formula, system, functional, remark, reaction energy (each species adsorbed separately) [eV]
elementary step CH2C(O)CHCO* + * → CHC(O)CHCO* + H* on Ru(10-11), -, rev-vdW-DF2, not checked against measurements, 0.14
the reaction cyclo[CH2CH2CH2CHCHCH]* → chd* + H* on Mo(110), "chd: 1,3-cyclohexadiene", RPBE//rev-vdW-DF2, not checked against measurements, -0.27